Simulation summary

With RPBE, we obtain for RuSi2 [Fm-3m, cubic] (keeping the CoSi2 lattice) a density of states at the Fermi level of 0.702 states/eV per atom.